A two-dimensional crystal of HfZrSe4 (uniaxial Δa/a0 = +3%, with a the shortest lattice vector) was studied in DFT (PBE), where its conduction band minimum below the vacuum level equals 5.1 eV.

Within DFT (PBEsol), Mn6O (space group P-31m, no. 162) ([0001] axis strained uniaxially by +0.5%) is found to have an average transverse strain of -0.193 %.

Within DFT (PBE), Sc6AlInN8 (space group P2/m, no. 10) ([010] axis strained uniaxially by +0.5%) is found to have a largest In–ligand distance in the first coordination shell of 2.300 Å and an average transverse strain of -0.100 %.

Sr2NCl (space group R-3m) was studied in r2SCAN meta-GGA, where its formation energy per atom equals -1.7 eV per atom.